Within DFT (r2SCAN), CaAuOF (space group R3m) is found to have a formation energy of -2.23 eV/atom.
Within DFT (r2SCAN), Zr₅Se₄ (space group I4/m) is found to have a formation energy of -1.28 eV/atom.
Within DFT (r2SCAN), SrMgGe₂ (space group Pnma) is found to have a formation energy of -0.54 eV/atom.
Cu₅RuO₄ (space group P1̄) was studied in DFT (r2SCAN), where its formation energy equals -0.61 eV/atom.